First-principles data

Within r2SCAN meta-GGA, Au1 F5 Mg1 (P-1) (T/K = 300) is found to have a 3rd-order/2nd-order force ratio in percent for thermal displacements with classical statistics of 18, a 4ph percentage of the scattering rate of heat-carrying modes of 13 and a coherences' conductivity κC as a percentage of total lattice thermal conductivity of 8.

Within r2SCAN+rVV10, CsLaCdTe3 (Cmcm) is found to have a Cd a-axis RMS displacement at 298 K of 0.131 Å, an RMS atomic displacement (Cd, b axis, 298 K) of 0.158 Å, an rms vibrational amplitude of cadmium in the c direction at 298 K of 0.124 Å, a Te a-axis RMS displacement at 298 K of 0.118 Å, an RMS atomic displacement (Te, b axis, 298 K) of 0.135 Å and an rms vibrational amplitude of tellurium in the c direction at 298 K of 0.126 Å.

Au1 K2 Sb1 (Cmcm) was studied in r2SCAN+rVV10 and r2SCAN, where its effective LO phonon energy ħω_LO equals 13 meV.

Bi1 O4 Ru1 (C2/c) (T/K = 600) was studied in r2SCAN meta-GGA, where its lattice thermal conductivity along the a axis equals 3.1 W m⁻¹ K⁻¹, its LTC along the b-axis equals 2.2 W m⁻¹ K⁻¹ and its lattice thermal conductivity along the c axis equals 3.3 W m⁻¹ K⁻¹.

Electrons in KBiS2 (R-3m) was studied in r2SCAN + spin-orbit coupling (remark: The undoped crystal's own electrons and holes change the coefficient by 10 μV/K or more up to 10¹⁸ per cm³ at 900 K, and the second set's often at heavier doping and lower temperature too. Those values hang on the gap, and on giving electrons and holes the same relaxation time. r2SCAN usually makes a gap too narrow. HSE06 gives these bands a gap of 1.54 eV), where its maximum S²σ/τ at 300 K equals 4.2 ×10¹⁰ W/(m K² s), its maximum S²σ/τ at 600 K equals 11 ×10¹⁰ W/(m K² s) and its maximum S²σ/τ at 900 K equals 17 ×10¹⁰ W/(m K² s).

Within r2SCAN meta-GGA, Ba1 Cl2 O8 (Fddd) (remark: without LO-TO splitting) is found to have an ω_max(Γ) of 1207 1/cm.

Within r2SCAN + spin-orbit coupling, electrons in Bi2 O6 Te1 (P21/c) is found to have a Seebeck coefficient S at T = 600 K and doping concentration 1e+18 cm⁻³ of -758 μV/K, a Seebeck coefficient S at T = 600 K and doping concentration 1e+19 cm⁻³ of -559 μV/K, a Seebeck coefficient S at T = 600 K and doping concentration 1e+20 cm⁻³ of -361 μV/K and a Seebeck coefficient S at T = 600 K and doping concentration 1e+21 cm⁻³ of -165 μV/K.

ZrMo2O8 (C2/m) was studied in r2SCAN+rVV10, where its avg. on-site spring constant k of Zr equals 306 N/m, its avg. on-site spring constant k of Mo equals 917 N/m and its avg. on-site spring constant k of O equals 257 N/m.